DFT results

compound & space group & theory & enthalpy of formation [eV per atom] & expt. \\
\hline
AuMnSe$_{4}$ & P2/m & DFT-r2SCAN & -0.35 & - \\
MgCrVP$_{2}$O$_{10}$H$_{2}$ & P-1 & r2SCAN+U & -2.41 & - \\
double perovskite TiMnLa$_{2}$O$_{6}$ & - & DFT-r2SCAN & -3.34 & - \\
Zr$_{2}$HfC & R-3m & DFT-r2SCAN & -0.47 & - \\
UCd$_{2}$O$_{5}$ & C2/c & DFT-r2SCAN & -2.29 & - \\
ScHo$_{3}$O$_{6}$ & R-3 & DFT-r2SCAN & -3.93 & - \\
Al$_{5}$CuW$_{2}$ & P4/mmm & DFT-r2SCAN & -0.17 & - \\
Zr$_{3}$HfN$_{2}$ & Amm2 & DFT-r2SCAN & -1.38 & - \\
orthorhombic copper(II) niobate & - & r2SCAN+U & -2.51 & - \\
BiSbS$_{3}$ & Pnma & r2SCAN+rVV10 & -0.38 & - \\
W$_{2}$Ti & Fmmm & DFT-r2SCAN & -0.01 & - \\
ErCl3 & P63/mmc & r2SCAN+rVV10 & -2.58 & ErCl3 (C2/m): formation enthalpy = -237.69 kcal/mol (298 K, solution calorimetry) \\
NaTeF$_{5}$ (sodium pentafluorotellurate(IV)) & Pnma & r2SCAN+rVV10 & -2.55 & - \\
GaLuO$_{3}$ & P6$_{3}$cm & DFT-r2SCAN & -2.97 & - \\
CoCsO$_{2}$ & Cmce & r2SCAN+U & -1.41 & - \\
CaSnO$_{3}$ (calcium metastannate) & R-3 & r2SCANh & -2.48 & - \\
LuPtAu2 & Pmmn & DFT-r2SCAN & -0.84 & - \\
Cd$_{5}$SeS$_{4}$ & P2$_{1}$ & r2SCAN+rVV10 & -0.77 & - \\
double perovskite NbTmBa$_{2}$O$_{6}$ & - & DFT-r2SCAN & -3.45 & - \\
CuGd$_{3}$O$_{6}$ & P-1 & DFT-r2SCAN & -2.97 & - \\
N-diniobium pentoxide & C2/m & r2SCAN+rVV10 & -2.91 & Nb2O5 (phase not stated): formation enthalpy = -454 kcal/mol (298 K) \\
AgY$_{3}$ & Pnma & DFT-r2SCAN & -0.13 & - \\
In$_{4}$SrLi & Cmcm & DFT-r2SCAN & -0.40 & - \\
Ni$_{2}$Co$_{3}$Y & P6/mmm & DFT-r2SCAN & -0.15 & - \\